Calculations on Pb3SnSeTe2S (Pmm2) (+1.6% (001) biaxial strain) with M08-HX (remark: doubtful) yield a calculated energy band gap of 2.51 eV.
Calculations on Hg4Mg2SeTe5 (Cm) with HSE yield a calculated energy band gap of 0.73 eV.
Calculations on Hf3PtSe8 (P1) with TM yield a calculated energy band gap of 0.56 eV.
Calculations on SrPbGeSe4 (Ama2) ([100], [010] shear strain component = +1.2%) with HSE yield a calculated energy band gap of 2.24 eV.
With HSE, we obtain for Pt4NiCu3 (P4/mmm) (+1.5% strain applied along the [100] axis) a calculated energy band gap of 0.00 eV.
With HSE, we obtain for CoNi3GeSi3 (R3) (+1.5% (0001) biaxial strain) a calculated energy band gap of 0.00 eV.
With SCAN+rVV10, we obtain for TaMo2Si3C6 (P3m1) a calculated energy band gap of 0.00 eV.
With r²SCAN, we obtain for α-B2O3 (P3121) (+3% uniaxial strain along [0001]) a calculated energy band gap of 7.30 eV. When unstrained B2O3 (α, hexagonal, P3121) is measured, the band gap is 9.0 eV.
Calculations on ordered Ba0.5Sr0.5HBr2 (P1) (ordered P1 structure with 67% unlike-atom pairs) with PBE0 yield a calculated energy band gap of 6.54 eV.
With GGA-PBEsol, we obtain for silver niobate (C2/m) a calculated energy band gap of 1.73 eV. In the lab, AgNbO3 (phase not stated) shows a band gap of 2.86 eV.
Calculations on ordered GeSe0.5Te0.5 (P2_1/m) ([100], [010] shear strain component = +1.12%) with HSE06@PBE (remark: doubtful: the k-points may have missed a band edge, or a crossing of bands) yield a calculated energy band gap of 0.49 eV.
With HSE, we obtain for Pb3Sn2SSe4 (R3m) (-3% (0001) biaxial strain) a calculated energy band gap of 0.00 eV.